Computed values

Within HSE06, ordered Cd0.5Zn0.5Te (space group P3m1, No. 156) is found to have a theoretical largest gap near EF of 1.615 eV and a theoretical ε(lowest unoccupied) − ε(highest occupied) of 1.615 eV.
CsNaPb2Br6 (space group R3, No. 146) was studied in HSE06, where its theoretical largest gap near EF equals 3.247 eV and its theoretical ε(lowest unoccupied) − ε(highest occupied) equals 3.247 eV.
Sn2GeSeTe2 (space group P3m1) was studied in HSE06, where its theoretical largest gap near EF equals 0.579 eV and its theoretical ε(lowest unoccupied) − ε(highest occupied) equals 0.579 eV.
A substitutional sulfur impurity at the oxygen site (next to 1 Nb) in ZrNbO4F (space group P2221, No. 17) (1 in 16) was studied in optPBE-vdW, where its theoretical largest gap near EF equals 2.132 eV and its theoretical ε(lowest unoccupied) − ε(highest occupied) equals 2.132 eV.
A neutral lithium vacancy in elpasolite K2LiAlH6 (40-atom cell) was studied in rSCAN, where its theoretical largest gap near EF equals 3.199 eV and its theoretical ε(lowest unoccupied) − ε(highest occupied) equals 0.000 eV.
Within HISS, a substitutional silver impurity at the copper site in Zn-kapellasite (H6Cu3ZnO6Cl2) (1 in 6) (remark: doubtful) is found to have a theoretical largest gap near EF of 3.110 eV.
Within HSE06, S substituting for O in La3O4At (space group P4/mmm) (1 in 16) is found to have a theoretical largest gap near EF of 3.091 eV and a theoretical ε(lowest unoccupied) − ε(highest occupied) of 3.091 eV.
A substitutional lanthanum impurity at the barium site (site 1 of 2) in Ba3TiSn2O9 (space group P-3m1, No. 164) (1 in 6) was studied in WC, where its theoretical largest gap near EF equals 2.423 eV and its theoretical ε(lowest unoccupied) − ε(highest occupied) equals 0.000 eV.
Within DD-r2SCANH, a substitutional platinum impurity at the manganese site in NaMnSi2O6 pyroxene (1 in 4) (remark: doubtful) is found to have a theoretical largest gap near EF of 2.872 eV and a theoretical ε(lowest unoccupied) − ε(highest occupied) of 2.872 eV.
Mg15BiTe16 (space group I-43m) was studied in WC, where its theoretical largest gap near EF equals 1.871 eV and its theoretical ε(lowest unoccupied) − ε(highest occupied) equals 0.000 eV.
In experiments on undoped ZnTe (cubic, F-43m), the band gap is 2.2 eV (298 K). A substitutional titanium impurity at the zinc site in ZnTe (space group F-43m, No. 216) (1 in 16) was studied in GW (G0W0 from r2SCAN) (remark: doubtful), where its theoretical largest gap near EF equals 1.502 eV.
Co substituting for Ga (4-fold site) in Ca2Ga2O5 (space group Ima2) (12.5% Co) was studied in HSE06, where its theoretical largest gap near EF equals 3.249 eV, its theoretical ε(lowest unoccupied) − ε(highest occupied) equals 3.249 eV, its total spin moment per cell equals 4 μ_B and its maximum local spin moment equals 2.956 μ_B.